DFT results

1. wolframite-type InVO4 [P2/c], (001) surface, ending in O over O and InV, from the bulk band edges: HSE06 ionization potential 7.65 eV
2. PrMoO4Br [P-1], (001) surface plane, top layer O, then Br and Mo, from the bulk band edges: r²SCAN (remark: 4f levels left out) ionization potential 7.62 eV
3. barium zinc oxide [Cmcm], (010) surface plane, top layer O, then Ba, from the bulk band edges: HSE06 ionization potential 5.67 eV
4. C6H8CdI2N4 [C2/c], (001) surface plane, top layer H, then CH, from the bulk band edges: HSE06 ionization potential 5.52 eV
5. SnS2O6F2 [P21/c], (010) surface plane, top layer 2 O, then S, OF and OF, from the bulk band edges: HSE06 ionization potential 8.94 eV
6. Ba2MgAl2As4 [C2/m], (100) surface plane, top layer As, then Al, from the bulk band edges: HSE06 ionization potential 4.39 eV
7. marcasite-type RuAs2 [Pnnm], (110) surface, ending in As over As and 2 Ru, from the bulk band edges: r²SCAN ionization potential 5.33 eV
8. Ba3FeN3 [P63/m], (10-10) surface, ending in Ba over N, from the bulk band edges: HSE06 ionization potential 1.86 eV
9. tetragonal zirconium oxide sulfide, (100) surface plane, top layer ZrOS, then ZrOS, from the bulk band edges: r²SCAN ionization potential 6.04 eV
10. corundum-type indium sesquioxide, (10-11) surface plane, top layer O, then In, from the bulk band edges: HSE06 ionization potential 7.96 eV [experimental value: In2O3 (Ia-3): ionisation energy = 8.15 eV]
11. Sr2Ti6O13 [C2/m], (100) surface plane, top layer Sr, then O, from the bulk band edges: r²SCAN+U ionization potential 3.34 eV
12. NaGdSe2 [R-3m], (10-14) surface plane, top layer NaGdSe2, then NaGdSe2, from the bulk band edges: r²SCAN+rVV10 ionization potential 5.32 eV